First-principles data

Hf1 Li4 Na4 O8 Sn1 (P1̄) by HLE16 => electron effective mass 0.74 mₑ
Cu2 Mn1 S4 Ti1 (Fmm2) by AM05 => electron effective mass 0.77 mₑ
Hf2 S8 Sn1 Zr1 (P1), ordered P1 structure by N12 (remark: doubtful) => electron effective mass 0.54 mₑ
Ca2CdTe3 (Immm), on the lattice of Ca2MgTe3 by mTASK => electron effective mass 0.73 mₑ
C₁₄H₁₀B₂Cl₄O₄ (P1̄) by vdW-DF3-opt2 (remark: doubtful) => electron effective mass 3.16 mₑ
ordered Mg₀.₂Zn₀.₈S₀.₈Te₀.₂ (I4̄m2), lattice fixed to that of MgCd₄S₄Te by MS2 => electron effective mass 0.15 mₑ
dilithium selenide (Li₂Se) (Pn3̄m) by LDA+SOC => electron effective mass 0.35 mₑ
Pb5 S3 Sn1 Te3 (P3m1), -2.4% [0001] uniaxial strain by GLLB-SC => electron effective mass 0.22 mₑ
Cd2 Pb3 S5 (I4/mmm) by r2SCAN+rVV10 => electron effective mass 0.26 mₑ
As2 O8 Pb1 Ti1 (C2/m), under biaxial strain of +4.5% in the (010) plane by PBEsol => electron effective mass 1.15 mₑ
Ti2Pt2InSb (I-42d), +1.2% biaxial strain in the (001) plane by r²SCAN (remark: doubtful) => electron effective mass 0.77 mₑ
Pb6 S1 Se4 Te1 (P3m1), +2.4% (0001) biaxial strain, out-of-plane dimension fixed by PBEsol (remark: doubtful: the gap is so narrow that the bands may be inverted) => electron effective mass 0.13 mₑ
Cd1 Pb2 Se4 Sn1 (R3̄m) by r²SCAN => electron effective mass 0.15 mₑ
Ba4PBiSe (I4mm) by r²SCAN => electron effective mass 0.16 mₑ
Mg2 S4 Si1 (P3̄m1), -1% [112̄0] uniaxial strain by HSE06 => electron effective mass 0.33 mₑ
As4 Be1 Cd1 Si2 (I4̄) by SCAN (remark: doubtful) => electron effective mass 0.25 mₑ